Computed values

[r²SCAN+rVV10] clean α-Al₂O₃(0001) slab, C atom (bonded to H, 2 C and Co; one of 5 alike) of intact adsorbed CoCp(CO)2, θ = 0.73 nm⁻²: bond length C-H = 1.08 Å, bond length C-C = 1.42 Å, bond length C-Co = 2.08 Å, height above the adsorbate-free surface's top heavy atom = 4.9 Å
[r²SCAN+rVV10] Ru(0001) with one hcp-bound O atom per four top-layer Ru atoms (2×2 periodicity), C atom (bonded to H, N and 2 C; one of 2 alike) of intact adsorbed SiH3(NiPr2), θ = 0.99 nm⁻² (remark: at best metastable, as a reacted form is lower): bond length C-H = 1.10 Å, bond length C-N = 1.48 Å, bond length C-C = 1.53 Å, height above the adsorbate-free surface's top heavy atom = 3.1 Å
[r²SCAN+rVV10] gaseous tetrakis(diethylamido)zirconium (Zr(NEt2)4), C atom (bonded to 2 H, N and C; one of 8 alike), one molecule in free space: bond length C-H = 1.10 Å, bond length C-N = 1.45 Å, bond length C-C = 1.52 Å
[r²SCAN+rVV10] bare TiN(100) surface, C atom (bonded to H, C and N; 3.0 Å above the adsorbate-free surface's top heavy atom) of intact adsorbed imidazole, θ = 0.86 nm⁻²: bond length C-H = 1.08 Å, bond length C-C = 1.37 Å, bond length C-N = 1.37 Å
[r²SCAN+rVV10] clean NiSi(010) (Pnma setting, b the shortest axis), C atom (in CH2F; bonded to 2 H and F, and to Si of the surface) of reacted CH2F2 (split into CH2F (on Si) and F (on Si)), θ = 0.89 nm⁻² (remark: the thin slab distorts; the surface is metastable, as it has a lower form; other products may be lower): bond length C-H = 1.09 Å, bond length C-F = 1.41 Å, bond length C-Si (to the surface) = 1.91 Å, height above the adsorbate-free surface's top heavy atom = 2.0 Å
[r²SCAN+rVV10] (101)-oriented α-cristobalite SiO₂ with a single-silanol surface concentration of 4.9 × 10¹⁴ cm⁻², C atom (in a molecule with no bond to the surface; bonded to 3 H and C) of intact adsorbed BuSH, θ = 0.61 nm⁻²: bond length C-H = 1.09 Å, bond length C-C = 1.53 Å, height above the adsorbate-free surface's top heavy atom = 1.5 Å
[r²SCAN+rVV10] hydroxylated monoclinic HfO2(-111), with 2.3 terminal OH and 2.3 bridging OH per nm², C atom (in C12H30HfN3; bonded to 2 H, N and C; one of 5 alike) of the adsorbed product of the step O-H* + Hf(NEt2)4 → O-Hf(NEt2)3* + HNEt2, coverage 0.76 per nm² (remark: the product may have lower forms): bond length C-H = 1.10 Å, bond length C-N = 1.47 Å, bond length C-C = 1.53 Å, height above the adsorbate-free surface's top heavy atom = 2.9 Å
[r²SCAN+rVV10] β-Si₃N₄(0001) slab terminated by 6.0 NH₂ and 6.0 NH per square nanometer of surface, C atom (in C4H12NSi; bonded to 3 H and Si; one of 2 alike) of the adsorbed product of the step N-H* + SiMe2(NMe2)2 → N-SiMe2(NMe2)* + HNMe2, θ = 0.67 nm⁻² (remark: the product may have lower forms): bond length C-H = 1.09 Å, bond length C-Si = 1.87 Å, height above the adsorbate-free surface's top heavy atom = 2.1 Å
[r²SCAN+rVV10] (111)-oriented CoSi₂ with a bare surface ending in the atomic planes Si, Co, Si, C atom (bonded to 3 H and C; one of 2 alike) of intact adsorbed acetone, θ = 0.91 nm⁻² (remark: a bond of the surface opens): bond length C-H = 1.09 Å, bond length C-C = 1.52 Å, height above the adsorbate-free surface's top heavy atom = 3.1 Å
[r²SCAN+rVV10] (2×2)-O_fcc/Ir(111) at θ_O = 0.25, C atom (in C14H17Ru; bonded to 2 H and C, and to Ir of the surface) of the adsorbed product of the step Ru(EtCp)2 → C14H17Ru* + H* (Ru(EtCp)2 dissociates at a C-H bond of an ethyl's CH3), θ = 0.98 nm⁻² (remark: the product may have lower forms): bond length C-H = 1.09 Å, bond length C-C = 1.53 Å, bond length C-Ir (to the surface) = 2.11 Å, height above the adsorbate-free surface's top heavy atom = 1.0 Å
[r²SCAN+rVV10] bare RuAl(110) surface, C atom (in C2H5Zn; bonded to 2 H, C and Zn) of reacted ZnEt2 (split into C2H5Zn (on Ru) and C2H5 (on Ru)), θ = 1.00 nm⁻² (remark: other products may be lower): bond length C-H = 1.09 Å, bond length C-C = 1.53 Å, bond length C-Zn = 1.96 Å, height above the adsorbate-free surface's top heavy atom = 3.9 Å
[r²SCAN+rVV10] clean C54 TiSi₂(001) surface, C atom (bonded to H and 2 C, and to Ti of the surface; one of 2 alike) of intact adsorbed thiophene, θ = 0.64 nm⁻² (remark: the thin slab distorts; the surface is metastable, as it has a lower form): bond length C-H = 1.08 Å, shortest bond length C-C = 1.36 Å, longest bond length C-C = 1.49 Å, bond length C-Ti (to the surface) = 2.66 Å, height above the adsorbate-free surface's top heavy atom = 2.4 Å
[r²SCAN+rVV10] pristine tungsten (110) substrate, C atom (in C8H13Pt; bonded to 3 H and Pt) of reacted Pt(MeCp)Me3 (split into C8H13Pt (on W) and CH3 (on W)), θ = 0.88 nm⁻² (remark: other products may be lower): bond length C-H = 1.09 Å, bond length C-Pt = 2.15 Å, height above the adsorbate-free surface's top heavy atom = 3.8 Å
[r²SCAN+rVV10] pristine p(2×2)-reconstructed Ge(100) with buckled dimers, C atom (bonded to H and 2 C; one of 5 alike) of intact adsorbed aniline, θ = 0.78 nm⁻²: bond length C-H = 1.08 Å, bond length C-C = 1.39 Å, height above the adsorbate-free surface's top heavy atom = 2.0 Å
[r²SCAN+rVV10] Mo(110)-(2×1) with 0.5 ML of O in threefold hollow sites, C atom (bonded to H, N and 2 C; one of 2 alike) of intact adsorbed SiH3(NiPr2), θ = 0.89 nm⁻² (remark: at best metastable, as a reacted form is lower): bond length C-H = 1.09 Å, bond length C-N = 1.48 Å, bond length C-C = 1.53 Å, height above the adsorbate-free surface's top heavy atom = 3.9 Å
[r²SCAN+rVV10] gaseous hexane, C atom (bonded to 2 H and 2 C; the lower in binding energy of 2 such; one of 2 alike), one molecule in free space: bond length C-H = 1.10 Å, bond length C-C = 1.52 Å